DFT results

Ge(100) (2×1) reconstructed surface with every dimer atom capped by one H, reaction Ge-H* + SiH4 → Ge-SiH3* + H2, 1.28 nm² cell, gas at 10 Pa
functional: transition-state theory on r²SCAN+rVV10
remark: not checked against measurements; other bonds change too
log10 of the prefactor of desorption of the gaseous product in s⁻¹ (250 °C): 11.6
log10 of the rate constant of desorption of the gaseous product in s⁻¹ (250 °C): 12.3

OH-terminated amorphous HfO2 (6.7 OH nm⁻²), reaction O-H* + SiH4 → O-SiH3* + H2, 1.19 nm² cell, gas at 10 Pa
functional: transition-state theory on r²SCAN+rVV10
remark: not checked against measurements; one patch of a glass that a learned potential made
log10 of the prefactor of desorption of the gaseous product in s⁻¹ (250 °C): 12.7
log10 of the rate constant of desorption of the gaseous product in s⁻¹ (250 °C): 12.7